First-principles data

monoclinic HfO$_2$ (P2$_1$/c, monoclinic), complex formed by a Ti substitutional on Hf and a Lu substitutional on Hf, charge 0, spin 1/2, about C1 symmetry, nucleus: Hf with 7 O at 2.04 to 2.23 Å, 2.23 Å from the atom with the most spin by hybrid DFT (HSE06) (remark: hardly checked against measurements for such a metal; the isotropic part lacks core polarization) => smallest-magnitude principal value of the ¹⁷⁷Hf hyperfine tensor -13.3 MHz, intermediate-magnitude principal value of the ¹⁷⁷Hf hyperfine tensor -13.8 MHz, ¹⁷⁷Hf HFC principal value A$_{ii}$ (greatest in magnitude) -15.6 MHz